SiO₂(110) (I4̄2d) grown on ScN(100)
functional: r²SCAN+rVV10 with HSE06 band edges
valence offset (film less substrate): -3.44 eV
conduction offset (film less substrate): 3.46 eV

orthorhombic Tc₂LuSiC in Cmcm
functional: r2SCAN
net magnetic moment: 0.0 μB per atom

K4InBr4Cl in I4/m
functional: r²SCAN+rVV10
bulk modulus: 19 GPa

Au(110) on rhombohedral Al₂O₃(011̄2), fit 2
functional: r²SCAN+rVV10
shortest distance across: 2.34 Å
interface dipole: 0.656 eV